First-principles data

RPBE at r²SCAN's lattice predicts that a N–H defect pair (N(O)–H(i)) in bixbyite Sc2O3 (charge 0, C1 symmetry, local vibrational mode: the 2nd highest of 2, a bend or wag of H across its bond to N) has a harmonic wavenumber of 913 cm-1.

BEEF-vdW on rescaled rev-vdW-DF2 geometries predicts that Mo in place of one Si atom 5.1 Å below the Si-terminated C49-TiSi2(021) surface (axes a < c < b) (remark: the same calculation in rev-vdW-DF2 missed its lab check on pure metals; the real surface would probably be partly covered by its own adatoms) has a substitution energy (Mo taken from solid Mo, Si returned to solid Si) of 2.12 eV.

rev-vdW-DF2 predicts that cyclo[CH2CH2CH2CHCH]* on Ir(111) (remark: this method missed its lab check) has an adsorption energy (negative if bound) of -1.55 eV and a formation energy (against CH4(g) and H2(g)) of 3.26 eV.

rev-vdW-DF2 predicts that Al(N(CH3)2)Cp adsorbed on Al/Ni-terminated NiAl(110) has a longest C-C bond length within the adsorbate of 1.45 Å.

LDA on r²SCAN+rVV10 geometries predicts that a substrate-free HfO2 film with a thickness of 5 cation layers, cut parallel to the (111) plane of the polar Pca21 crystal (polar axis [001], F-substituted surfaces, 1 O per 45 Å² on each face exchanged for 2 F apiece) (remark: not checked against measurements; includes the effect of the field from its faces' net charge) has an excess energy per surface area (mean of both faces, relative to the crystal and free HF and H2O at 0 K) of 0.803 J/m², an energy relative to the bulk monoclinic (P21/c) phase and free HF and H2O at 0 K of 273.7 meV per cation and an energy change from the bare film (per O replaced by 2 F, taking up HF and giving off H2O, negative if favorable) of -2.427 eV.

r2SCAN gives the polar Pca2₁ phase of Hf0.5Zr0.5O2 with 6.25 cat.% Ce (Hf15Zr15Ce2O64 SQS (one configuration), (001) film, in-plane strain 0% biaxial, single domain, long axis labelled 1, polarization axis labelled 3 with its sense taken from the fluorite parent) (remark: not checked against measurements) a piezoelectric constant e33 of -1.43 C/m², a piezoelectric constant e31 of -1.84 C/m², a piezoelectric constant e32 of -1.66 C/m², a piezoelectric constant e15 of -0.26 C/m² and a piezoelectric constant e24 of 0.67 C/m².

LAK on r²SCAN geometries predicts that a Zn atom (bonded to 5 O at 1.94 to 2.46 Å) in melt-quenched amorphous InGaZnO4 (quench rate 270 K/ps) (melt-quench model no. 2, without defects) (remark: such values missed their lab check; a learned potential made the glass) has a quadrupole coupling C_Q of ⁶⁷Zn of -22.2 MHz.

a collision-limit estimate on PBE0-D3(BJ) predicts that the gas-phase reaction W(NtBu)2I2 → W(NtBu)2I + I (remark: not checked against measurements) has a log10 of an upper bound on the high-pressure rate constant in s⁻¹ (200 °C) of -17.1, a log10 of an upper bound on the high-pressure rate constant in s⁻¹ (300 °C) of -11.0 and a log10 of an upper bound on the high-pressure rate constant in s⁻¹ (400 °C) of -6.7.